Relaxed structures from a DFT study of an O vacancy near the interface of SiO2 on Ge(001)

They can include metastable forms and reference structures, such as a clean host or a free molecule. Learned potentials proposed many of the starting structures, and made any amorphous part.

A reaction's end (Ge96H4O70Si30), relaxed in r2SCAN:
200
Lattice="11.3532 0 0 0 11.3532 0 -0.0758 -0.4005 28.642" pbc="T T T"
O 11.347 5.705 0.368
O 5.653 11.224 0.377
Ge 9.821 10.123 0.631
Ge 6.94 6.865 0.797
Ge 10.276 4.39 0.882
Ge 6.698 1.13 1.057
Ge 2.01 1.857 1.101
Ge 3.651 3.707 1.054
Ge 4.515 10.056 1.054
Ge 1.141 6.803 1.157
Ge 8.436 5.474 2.166
Ge 11.173 8.594 2.156
Ge 0.063 2.755 2.298
Ge 5.665 8.346 2.317
Ge 8.447 11.29 2.277
Ge 5.466 2.744 2.373
Ge 2.715 5.48 2.442
Ge 2.866 11.309 2.379
Ge 9.824 7.039 3.59
Ge 9.909 1.344 3.664
Ge 7.032 4.125 3.673
Ge 4.201 6.956 3.719
Ge 7.104 9.794 3.726
Ge 1.337 9.855 3.651
Ge 4.232 1.288 3.893
Ge 1.328 4.13 3.892
Ge 8.47 2.735 5.103
Ge 5.65 5.562 5.127
Ge 11.233 5.641 5.123
Ge 2.758 8.416 5.087
Ge 8.49 8.386 5.145
Ge 11.311 11.269 5.111
Ge 5.684 11.203 5.192
Ge 2.786 2.715 5.255
Ge 9.846 4.193 6.54
Ge 4.186 9.806 6.547
Ge 9.91 9.831 6.546
Ge 1.344 1.301 6.601
Ge 7.092 1.313 6.575
Ge 4.237 4.164 6.588
Ge 1.351 7.015 6.553
Ge 7.046 6.989 6.556
Ge 8.499 -0.11 7.982
Ge 5.657 2.739 7.995
Ge 11.286 2.773 7.951
Ge 2.793 5.592 7.97
Ge 8.451 5.587 7.991
Ge 5.613 8.396 7.957
Ge 11.316 8.437 8
Ge 2.784 11.237 7.983
Ge 4.22 1.303 9.391
Ge 9.905 1.345 9.378
Ge 1.375 4.16 9.386
Ge 7.055 4.178 9.429
Ge 4.212 7.002 9.404
Ge 9.88 7.003 9.412
Ge 7.034 9.822 9.367
Ge 1.377 9.852 9.434
Ge 5.631 -0.127 10.806
Ge 11.318 -0.035 10.825
Ge 2.798 2.724 10.803
Ge 8.484 2.732 10.799
Ge -0.026 5.586 10.812
Ge 5.627 5.599 10.845
Ge 2.822 8.44 10.819
Ge 8.441 8.433 10.817
Ge 7.071 1.291 12.192
Ge 4.217 4.133 12.222
Ge 9.921 4.127 12.21
Ge 1.403 7.031 12.208
Ge 9.845 9.914 12.19
Ge 1.413 1.327 12.292
Ge 7.016 7.055 12.29
Ge 4.221 9.842 12.284
Ge 11.314 8.533 13.521
Ge 5.643 2.657 13.596
Ge 2.829 5.591 13.609
Ge 8.476 5.555 13.564
Ge 2.811 -0.117 13.743
Ge 8.442 -0.069 13.7
Ge -0.008 2.754 13.696
Ge 5.612 8.492 13.796
Ge 9.909 7.053 14.831
Ge 7.072 4.092 14.943
Ge 4.285 1.282 15.142
Ge 9.92 1.315 15.114
Ge 1.36 4.272 15.077
Ge 4.162 7.008 15.143
Ge 1.371 9.79 15.135
Ge 6.99 9.989 15.255
Ge 0.355 6.219 16.221
Ge 3.072 3.045 16.292
Ge 5.514 5.324 16.319
Ge 8.685 8.556 16.279
Ge 8.722 3.002 16.368
Ge 2.234 7.875 16.391
Ge 11.048 10.957 16.524
Ge 5.712 0.153 16.84
H 9.688 4.065 16.887
O 4.225 4.256 16.915
O 9.998 9.578 16.854
O 6.597 5.645 17.711
O 2.441 2.347 17.815
O 10.807 6.047 17.76
O 8.24 7.763 17.788
O 8.119 2.243 17.87
H 2.511 8.216 17.854
O 4.69 10.415 17.882
O 5.622 7.949 18.148
O -0.038 0.025 18.239
Si 6.957 7.053 18.441
Si 6.749 1.698 18.488
O 1.235 4.511 18.703
O 5.751 2.89 18.895
Si 5.19 9.294 18.937
Si 2.169 3.267 19.108
Si 0.101 5.563 19.158
O 8.961 10.667 19.346
Si 10.57 10.742 19.536
O 3.508 3.911 19.718
O 6.518 9.732 19.739
O 6.989 0.908 19.868
O 0.769 6.837 19.902
O 11.044 9.229 19.859
O 7.317 6.936 20.037
O 4.046 8.896 19.988
Si 5.04 3.695 20.096
O 10.354 4.835 20.078
Si 7.607 10.805 20.201
O 1.512 2.411 20.314
O 5.617 5.16 20.35
O 10.899 0.31 20.823
Si 0.471 8.172 20.766
Si 6.878 5.798 21.109
O 9.544 2.549 21.195
Si 9.552 4.167 21.306
O 8.036 4.688 21.262
O 1.84 8.858 21.297
O 3.361 6.75 21.45
Si 3.382 8.379 21.355
O 5.157 2.959 21.536
O 1.64 4.536 21.833
O 7.858 10.644 21.777
Si 10.454 1.403 21.916
Si 1.591 2.89 21.866
O 11.035 7.689 22.104
Si 2.653 5.673 22.446
O 0.36 2.155 22.591
O 6.451 6.297 22.603
O 4.16 9.046 22.61
O 2.895 2.398 22.665
O 10.284 4.561 22.7
Si 4.256 3.247 22.858
O 9.665 0.645 23.11
O 3.859 4.805 23.108
Si 8.17 0.05 23.17
O 7.166 1.295 23.389
O 1.763 6.575 23.458
O 4.861 0.113 23.558
Si 0.355 7.392 23.557
Si 4.331 9.984 23.92
O 5.072 2.701 24.119
O 8.315 5.331 24.116
Si 7.033 6.285 24.13
Si 5.785 1.259 24.224
Si 9.9 5.121 24.163
O 0.608 8.819 24.26
O 10.678 6.511 24.425
O 7.935 10.35 24.369
O 7.494 7.787 24.47
O 2.885 10.178 24.6
O 5.461 9.362 24.911
Si 7.065 9.204 25.105
Si 1.618 9.491 25.313
O 10.213 4.114 25.392
O 6.114 5.714 25.36
O 6.079 1.01 25.802
O 8.29 2.438 26.063
O 0.793 10.574 26.202
O 2.206 8.319 26.263
Si 9.196 3.684 26.58
H 9.667 7.913 26.632
O 7.487 9.212 26.677
Si 6.867 2.059 26.758
O 6.003 3.448 26.841
Si 6.53 4.986 26.772
O 8.162 4.918 26.91
Si 8.658 8.487 27.549
Si 0.809 10.865 27.802
O 9.942 3.249 27.938
Si 2.448 8.364 27.854
O 1.677 0.849 28.074
O 5.942 5.778 28.067
O 7.205 1.476 28.21
O 3.951 8.829 28.202
H 3.933 3.664 28.263
O 10.74 -0.311 28.547
O 2.093 6.923 28.453
O 1.459 9.516 28.483
O 8.092 7.397 28.581

A reaction's end (Ge96H6O70Si30), relaxed in HSE06:
202
Lattice="11.3532 0 0 0 11.3532 0 -0.0758 -0.4005 28.642" pbc="T T T"
O 11.328 5.716 0.385
O 5.642 11.225 0.385
Ge 9.828 10.117 0.632
Ge 6.936 6.861 0.794
Ge 10.272 4.393 0.888
Ge 6.693 1.123 1.055
Ge 2.002 1.854 1.097
Ge 3.645 3.701 1.052
Ge 4.511 10.053 1.05
Ge 1.135 6.801 1.155
Ge 8.431 5.473 2.166
Ge 11.172 8.592 2.159
Ge 0.059 2.755 2.297
Ge 5.658 8.34 2.313
Ge 8.443 11.283 2.271
Ge 5.46 2.738 2.371
Ge 2.708 5.477 2.437
Ge 2.86 11.304 2.372
Ge 9.816 7.04 3.586
Ge 1.331 9.857 3.65
Ge 9.899 1.344 3.657
Ge 7.024 4.125 3.666
Ge 4.191 6.956 3.714
Ge 7.097 9.789 3.72
Ge 4.222 1.286 3.888
Ge 1.322 4.129 3.889
Ge 8.461 2.736 5.094
Ge 5.641 5.562 5.117
Ge 11.224 5.643 5.116
Ge 2.75 8.416 5.081
Ge 8.482 8.385 5.14
Ge 11.301 11.271 5.102
Ge 2.778 2.715 5.249
Ge 5.676 11.2 5.184
Ge 9.836 4.194 6.53
Ge 1.341 7.017 6.544
Ge 7.036 6.988 6.547
Ge 4.177 9.806 6.54
Ge 9.9 9.833 6.537
Ge 1.334 1.301 6.592
Ge 7.081 1.315 6.563
Ge 4.229 4.166 6.578
Ge 11.275 2.774 7.941
Ge 5.603 8.396 7.947
Ge 8.489 -0.106 7.968
Ge 5.646 2.74 7.983
Ge 2.785 5.594 7.956
Ge 8.44 5.586 7.982
Ge 11.306 8.438 7.989
Ge 2.772 11.237 7.974
Ge 4.207 1.308 9.377
Ge 9.893 1.346 9.367
Ge 1.367 4.162 9.37
Ge 7.043 4.176 9.418
Ge 4.201 7.002 9.393
Ge 9.868 7.007 9.397
Ge 7.02 9.83 9.351
Ge 1.362 9.854 9.425
Ge 5.617 -0.119 10.792
Ge 11.302 -0.035 10.816
Ge 2.785 2.726 10.789
Ge 8.47 2.73 10.787
Ge 5.614 5.596 10.832
Ge 11.318 5.589 10.79
Ge 2.809 8.441 10.805
Ge 8.429 8.444 10.794
Ge 7.055 1.292 12.184
Ge 4.207 4.127 12.212
Ge 9.914 4.129 12.183
Ge 1.388 7.031 12.191
Ge 9.825 9.917 12.185
Ge 1.397 1.331 12.277
Ge 7.002 7.068 12.257
Ge 4.199 9.855 12.264
Ge 8.479 5.579 13.515
Ge 11.302 8.533 13.505
Ge 5.634 2.659 13.595
Ge 2.811 5.588 13.589
Ge 2.789 -0.11 13.732
Ge 8.416 -0.073 13.699
Ge -0.032 2.752 13.677
Ge 5.596 8.502 13.757
Ge 9.907 7.049 14.817
Ge 7.084 4.146 14.901
Ge 4.262 1.265 15.148
Ge 9.897 1.323 15.105
Ge 1.335 4.269 15.054
Ge 4.133 7.037 15.097
Ge 1.341 9.796 15.118
Ge 6.959 9.967 15.244
Ge 0.351 6.213 16.212
Ge 3.043 3.061 16.283
Ge 5.483 5.374 16.272
Ge 8.66 8.536 16.255
H 6.058 2.611 16.404
Ge 8.711 3.018 16.365
Ge 2.214 7.885 16.364
Ge 11.01 10.95 16.506
O 9.936 9.596 16.825
Ge 5.66 0.076 16.871
H 5.623 2.956 16.906
H 9.693 4.044 16.929
O 4.145 4.35 16.856
O 6.559 5.619 17.685
O 8.215 7.714 17.745
O 8.072 2.211 17.825
O 2.458 2.362 17.819
O 10.835 6.031 17.765
H 2.505 8.211 17.827
O 4.645 10.334 17.896
O 11.289 0.002 18.218
O 5.612 7.905 18.163
Si 6.947 7.01 18.427
Si 6.742 1.635 18.5
O 1.23 4.482 18.738
O 5.736 2.797 18.985
Si 5.177 9.239 18.958
Si 2.193 3.26 19.129
Si 0.114 5.555 19.169
O 8.978 10.566 19.376
Si 10.583 10.714 19.53
O 3.53 3.927 19.708
O 6.506 9.71 19.732
O 7.063 0.865 19.872
O 0.787 6.824 19.911
O 11.112 9.225 19.861
O 7.326 6.895 20.017
O 4.059 8.832 20.027
Si 5.036 3.661 20.142
O 10.361 4.848 20.095
Si 7.621 10.745 20.21
O 1.584 2.382 20.342
O 5.651 5.111 20.371
O 10.897 0.313 20.794
Si 0.499 8.156 20.779
Si 6.899 5.778 21.114
O 9.564 2.553 21.194
Si 9.574 4.167 21.32
O 8.062 4.684 21.286
O 1.864 8.824 21.336
Si 3.399 8.339 21.401
O 3.374 6.716 21.516
O 5.105 2.947 21.588
O 7.842 10.588 21.789
Si 10.454 1.389 21.9
Si 1.608 2.857 21.895
O 1.662 4.501 21.861
O 11.044 7.684 22.108
Si 2.649 5.643 22.499
O 0.36 2.124 22.585
O 6.47 6.293 22.601
O 4.179 9.024 22.641
O 2.877 2.373 22.749
O 10.299 4.552 22.718
Si 4.235 3.226 22.925
O 9.657 0.619 23.078
Si 8.168 0.016 23.165
O 3.84 4.78 23.189
O 7.165 1.259 23.392
O 1.738 6.544 23.486
O 4.861 0.097 23.584
Si 0.346 7.386 23.566
Si 4.34 9.968 23.944
O 8.317 5.316 24.119
Si 7.039 6.272 24.131
Si 5.796 1.235 24.242
O 5.084 2.675 24.157
Si 9.9 5.118 24.172
O 0.611 8.811 24.264
O 10.656 6.518 24.429
O 7.951 10.327 24.372
O 7.493 7.772 24.479
O 2.893 10.161 24.613
O 5.476 9.354 24.931
Si 7.078 9.189 25.113
Si 1.617 9.484 25.316
O 10.217 4.118 25.404
O 6.12 5.7 25.358
O 6.104 0.995 25.817
O 8.3 2.435 26.075
O 0.795 10.571 26.198
O 2.197 8.313 26.268
Si 9.2 3.684 26.588
H 9.669 7.878 26.651
O 7.509 9.203 26.679
Si 6.878 2.054 26.766
O 6.011 3.438 26.842
Si 6.533 4.975 26.77
O 8.162 4.913 26.911
Si 8.667 8.475 27.559
Si 0.808 10.864 27.795
O 9.938 3.257 27.948
Si 2.441 8.363 27.856
O 1.665 0.85 28.073
O 5.95 5.766 28.066
O 7.205 1.48 28.221
O 3.941 8.82 28.21
H 3.926 3.659 28.258
O 10.739 -0.324 28.537
O 2.079 6.926 28.454
O 1.461 9.521 28.479
O 8.08 7.41 28.6

A reaction's end (Ge96H6O70Si30), relaxed in HSE06:
202
Lattice="11.3532 0 0 0 11.3532 0 -0.0758 -0.4005 28.642" pbc="T T T"
O 11.346 5.683 0.374
O 5.65 11.194 0.37
Ge 9.837 10.095 0.662
Ge 6.947 6.895 0.783
Ge 10.29 4.364 0.89
Ge 6.71 1.085 1.04
Ge 3.661 3.661 1.041
Ge 4.515 10.023 1.032
Ge 2.01 1.831 1.116
Ge 1.154 6.776 1.124
Ge 8.455 5.481 2.131
Ge 11.187 8.548 2.152
Ge 0.059 2.714 2.298
Ge 5.652 8.314 2.314
Ge 8.441 11.244 2.286
Ge 5.475 2.695 2.354
Ge 2.72 5.441 2.41
Ge 2.866 11.263 2.361
Ge 7.043 4.098 3.623
Ge 9.84 6.991 3.582
Ge 1.345 9.807 3.637
Ge 9.906 1.297 3.654
Ge 4.198 6.903 3.7
Ge 7.099 9.736 3.715
Ge 4.241 1.232 3.869
Ge 1.337 4.085 3.869
Ge 8.459 2.687 5.068
Ge 5.645 5.496 5.093
Ge 11.232 5.574 5.102
Ge 2.749 8.348 5.064
Ge 8.482 8.317 5.123
Ge 11.3 11.205 5.088
Ge 2.781 2.647 5.222
Ge 5.676 11.13 5.168
Ge 7.088 1.235 6.528
Ge 9.846 4.115 6.509
Ge 1.349 6.936 6.523
Ge 7.043 6.906 6.526
Ge 4.181 9.726 6.517
Ge 9.902 9.753 6.515
Ge 1.34 1.225 6.568
Ge 4.236 4.084 6.55
Ge 5.638 2.629 7.941
Ge 11.271 2.679 7.921
Ge 2.78 5.495 7.93
Ge 5.601 8.303 7.921
Ge 2.765 11.14 7.944
Ge 8.483 11.157 7.942
Ge 8.438 5.487 7.955
Ge 11.297 8.339 7.956
Ge 4.199 1.199 9.346
Ge 9.894 1.236 9.344
Ge 7.02 9.726 9.326
Ge 7.05 4.036 9.361
Ge 1.366 4.055 9.35
Ge 4.205 6.89 9.356
Ge 9.873 6.895 9.365
Ge 1.356 9.741 9.381
Ge 2.771 2.598 10.766
Ge 8.462 2.605 10.766
Ge 5.609 5.43 10.75
Ge 11.303 5.465 10.771
Ge 2.787 8.31 10.755
Ge 8.426 8.315 10.755
Ge 5.6 11.119 10.762
Ge 11.297 11.187 10.778
Ge 9.827 9.779 12.142
Ge 1.376 1.194 12.248
Ge 7.038 1.167 12.16
Ge 4.207 3.997 12.17
Ge 9.902 3.996 12.172
Ge 1.387 6.895 12.161
Ge 7.016 6.854 12.153
Ge 4.171 9.716 12.205
Ge 8.468 5.427 13.523
Ge 11.296 8.387 13.471
Ge 5.632 2.554 13.578
Ge 2.796 5.422 13.553
Ge 5.545 8.219 13.565
Ge 8.391 11.112 13.639
Ge 11.287 2.59 13.661
Ge 2.767 11.101 13.697
Ge 9.963 6.865 14.806
Ge 7.073 3.992 14.936
Ge 1.363 4.069 15.024
Ge 4.137 6.853 15.045
Ge 6.953 9.572 14.977
Ge 4.254 1.142 15.081
Ge 9.839 1.159 15.079
Ge 1.318 9.65 15.092
Ge 0.421 6.029 16.19
Ge 8.672 8.34 16.197
Ge 3.057 2.885 16.316
Ge 5.492 5.231 16.291
Ge 2.243 7.744 16.313
Ge 8.733 2.906 16.351
Ge 5.677 11.035 16.432
Ge 10.963 10.805 16.463
H 9.784 3.959 16.711
O 4.203 4.141 16.79
O 9.799 9.534 16.812
H 6.871 0.405 17.059
H 5.626 2.126 17.736
O 8.174 7.561 17.689
O 6.42 5.569 17.778
O 10.93 5.862 17.752
H 2.552 8.068 17.772
O 4.703 10.354 17.781
O 8.163 2.318 17.922
O 2.406 2.384 17.89
O 11.279 -0.08 18.145
O 5.575 7.922 18.115
Si 6.871 6.988 18.427
Si 6.752 2.175 18.68
Si 5.174 9.277 18.898
O 1.43 4.598 18.971
Si 2.393 3.328 19.201
Si 0.193 5.598 19.22
O 8.892 10.819 19.293
O 3.864 3.895 19.502
Si 10.495 10.84 19.498
O 6.742 0.902 19.658
O 6.478 3.418 19.65
O 6.514 9.716 19.667
O 0.716 7.001 19.836
O 7.239 6.991 20.017
O 4.034 8.926 19.971
O 10.91 9.361 19.999
Si 7.496 10.907 20.081
O 10.418 4.943 20.162
Si 5.17 3.922 20.41
O 1.907 2.468 20.48
O 10.853 0.569 20.643
Si 0.431 8.281 20.781
O 5.474 5.421 20.855
O 9.444 2.738 21.23
Si 6.887 6.044 21.283
O 1.811 8.986 21.254
Si 9.555 4.349 21.384
O 8.086 4.982 21.413
Si 3.348 8.502 21.363
O 3.303 6.89 21.58
O 7.723 10.829 21.667
Si 10.394 1.558 21.822
O 4.918 3.078 21.756
O 1.738 4.636 21.887
Si 1.651 2.992 21.99
O 11.06 7.727 22.126
O 0.309 2.285 22.496
Si 2.656 5.799 22.589
O 4.126 9.224 22.584
O 10.313 4.679 22.781
O 6.592 6.657 22.763
O 9.625 0.716 22.969
Si 8.117 0.16 23.07
O 2.761 2.577 23.079
Si 4.155 3.392 23.143
O 7.14 1.408 23.391
O 3.83 4.972 23.354
O 4.827 0.247 23.597
O 1.717 6.648 23.584
Si 0.329 7.487 23.605
Si 4.331 10.102 23.927
Si 9.912 5.225 24.242
O 8.328 5.418 24.221
O 0.604 8.938 24.242
O 7.932 10.409 24.229
Si 5.788 1.354 24.268
O 5.078 2.801 24.302
Si 7.093 6.427 24.295
O 10.642 6.642 24.495
O 2.903 10.251 24.65
O 7.567 7.874 24.791
O 5.495 9.461 24.869
Si 7.095 9.373 25.139
Si 1.617 9.56 25.32
O 10.241 4.202 25.453
O 6.141 5.759 25.45
O 6.144 1.014 25.815
O 8.333 2.463 26.075
O 2.184 8.355 26.241
O 0.778 10.611 26.223
Si 9.223 3.709 26.613
H 9.599 8.039 26.61
O 7.555 9.564 26.692
Si 6.923 2.056 26.779
Si 6.544 4.974 26.833
O 6.043 3.429 26.875
O 8.174 4.915 26.989
Si 8.604 8.629 27.526
Si 2.435 8.359 27.828
Si 0.807 10.867 27.823
O 9.965 3.228 27.953
O 1.674 0.846 28.089
O 7.252 1.451 28.222
H 3.925 3.594 28.239
O 5.924 5.691 28.153
O 3.942 8.791 28.191
O 2.061 6.914 28.401
O 7.883 7.518 28.422
O 1.468 9.512 28.479
O 10.754 -0.332 28.596

A reaction's end (Ge96H4O70Si30), relaxed in HSE06:
200
Lattice="11.3532 0 0 0 11.3532 0 -0.0758 -0.4005 28.642" pbc="T T T"
O 11.33 5.715 0.389
O 5.642 11.222 0.393
Ge 9.833 10.12 0.631
Ge 6.937 6.871 0.797
Ge 10.273 4.393 0.891
Ge 6.692 1.126 1.053
Ge 2.005 1.856 1.104
Ge 3.651 3.701 1.057
Ge 4.513 10.052 1.065
Ge 1.139 6.804 1.151
Ge 8.433 5.479 2.167
Ge 11.177 8.593 2.159
Ge 0.061 2.756 2.302
Ge 5.663 8.342 2.327
Ge 8.446 11.286 2.269
Ge 5.464 2.738 2.377
Ge 2.713 5.481 2.437
Ge 2.861 11.306 2.381
Ge 9.821 7.041 3.59
Ge 9.902 1.344 3.661
Ge 7.028 4.127 3.671
Ge 4.194 6.955 3.723
Ge 7.105 9.793 3.725
Ge 1.333 9.856 3.655
Ge 4.226 1.286 3.895
Ge 1.326 4.133 3.891
Ge 8.464 2.735 5.099
Ge 5.644 5.56 5.125
Ge 11.228 5.643 5.121
Ge 2.751 8.415 5.088
Ge 8.488 8.386 5.146
Ge 11.303 11.27 5.109
Ge 5.682 11.2 5.191
Ge 2.782 2.716 5.253
Ge 9.841 4.192 6.536
Ge 4.182 9.804 6.545
Ge 9.905 9.831 6.546
Ge 1.338 1.3 6.597
Ge 7.087 1.313 6.572
Ge 4.233 4.163 6.588
Ge 1.344 7.014 6.553
Ge 7.041 6.987 6.552
Ge 11.279 2.772 7.948
Ge 8.492 -0.111 7.979
Ge 5.651 2.737 7.994
Ge 2.787 5.59 7.967
Ge 8.445 5.584 7.987
Ge 5.607 8.393 7.954
Ge 11.31 8.435 8
Ge 2.778 11.235 7.978
Ge 4.213 1.3 9.387
Ge 9.898 1.344 9.375
Ge 1.369 4.157 9.382
Ge 7.049 4.176 9.426
Ge 4.205 6.998 9.402
Ge 9.873 7.001 9.408
Ge 7.027 9.82 9.363
Ge 1.37 9.851 9.431
Ge 5.623 -0.13 10.803
Ge 11.31 -0.038 10.822
Ge 2.79 2.72 10.797
Ge 8.476 2.729 10.797
Ge 5.62 5.595 10.842
Ge 11.319 5.582 10.806
Ge 2.814 8.435 10.814
Ge 8.433 8.431 10.81
Ge 7.062 1.287 12.189
Ge 4.21 4.126 12.217
Ge 9.914 4.124 12.206
Ge 1.395 7.025 12.202
Ge 9.835 9.91 12.185
Ge 1.405 1.325 12.288
Ge 7.008 7.055 12.283
Ge 4.21 9.84 12.279
Ge 11.305 8.526 13.513
Ge 5.632 2.651 13.594
Ge 2.82 5.584 13.601
Ge 8.468 5.555 13.554
Ge 2.799 -0.122 13.739
Ge 8.434 -0.074 13.695
Ge -0.017 2.749 13.691
Ge 5.602 8.489 13.786
Ge 9.902 7.048 14.827
Ge 7.068 4.092 14.93
Ge 4.27 1.275 15.14
Ge 9.914 1.309 15.109
Ge 1.353 4.264 15.07
Ge 4.155 7.001 15.129
Ge 1.357 9.782 15.124
Ge 6.978 9.983 15.244
Ge 0.351 6.209 16.215
Ge 3.059 3.038 16.294
Ge 5.504 5.319 16.308
Ge 8.671 8.549 16.27
Ge 8.714 3 16.356
Ge 2.226 7.868 16.373
Ge 11.035 10.945 16.516
Ge 5.698 0.141 16.834
O 9.963 9.59 16.838
H 9.684 4.058 16.878
O 4.221 4.246 16.881
O 6.568 5.643 17.705
O 8.091 2.242 17.842
O 2.434 2.359 17.822
O 10.819 6.033 17.759
O 8.216 7.741 17.763
H 2.506 8.209 17.836
O 4.694 10.406 17.886
O -0.035 0.005 18.225
O 5.61 7.943 18.158
Si 6.942 7.042 18.436
Si 6.738 1.684 18.475
O 1.228 4.505 18.727
O 5.738 2.864 18.903
Si 5.195 9.291 18.943
Si 2.183 3.276 19.119
Si 0.105 5.57 19.164
O 8.977 10.66 19.356
Si 10.584 10.745 19.535
O 3.523 3.947 19.687
O 6.533 9.728 19.725
O 7.004 0.897 19.849
O 0.77 6.85 19.894
O 11.059 9.241 19.882
O 7.313 6.924 20.027
O 4.063 8.904 20.007
Si 5.038 3.684 20.096
O 10.362 4.857 20.096
Si 7.617 10.799 20.194
O 1.571 2.412 20.339
O 5.644 5.131 20.37
O 10.916 0.339 20.8
Si 0.486 8.176 20.774
Si 6.894 5.796 21.115
O 9.56 2.566 21.199
Si 9.57 4.181 21.321
O 8.059 4.702 21.28
O 1.856 8.859 21.298
Si 3.395 8.385 21.369
O 5.109 2.938 21.529
O 3.374 6.759 21.474
O 1.667 4.536 21.848
O 7.854 10.643 21.77
Si 10.465 1.412 21.905
Si 1.61 2.893 21.889
O 11.062 7.688 22.114
Si 2.671 5.676 22.464
O 0.366 2.16 22.588
O 6.471 6.304 22.605
O 4.166 9.057 22.623
O 2.887 2.406 22.728
O 10.297 4.565 22.717
Si 4.256 3.246 22.873
O 9.674 0.638 23.084
O 3.877 4.807 23.121
Si 8.182 0.045 23.159
O 7.181 1.287 23.391
O 1.777 6.57 23.475
O 4.868 0.126 23.562
Si 0.376 7.393 23.567
Si 4.343 9.999 23.927
O 5.103 2.709 24.113
O 8.332 5.349 24.126
Si 7.045 6.292 24.133
Si 5.802 1.264 24.223
Si 9.913 5.13 24.176
O 0.631 8.821 24.264
O 10.697 6.515 24.434
O 7.957 10.345 24.356
O 7.494 7.794 24.475
O 2.9 10.193 24.609
O 5.479 9.381 24.911
Si 7.08 9.213 25.102
Si 1.634 9.502 25.315
O 10.217 4.125 25.406
O 6.128 5.718 25.361
O 6.09 1.022 25.8
O 8.295 2.445 26.076
O 0.804 10.58 26.199
O 2.225 8.334 26.264
Si 9.198 3.692 26.59
H 9.656 7.885 26.644
O 7.51 9.23 26.67
Si 6.869 2.068 26.761
O 6.006 3.455 26.839
Si 6.535 4.99 26.772
O 8.164 4.922 26.917
Si 8.66 8.491 27.552
Si 0.815 10.869 27.797
O 9.935 3.26 27.95
Si 2.448 8.366 27.855
O 1.672 0.854 28.078
O 5.951 5.775 28.07
O 7.187 1.483 28.213
O 3.948 8.806 28.23
H 3.933 3.655 28.263
O 2.066 6.927 28.435
O 10.746 -0.321 28.538
O 1.47 9.525 28.478
O 8.066 7.434 28.599
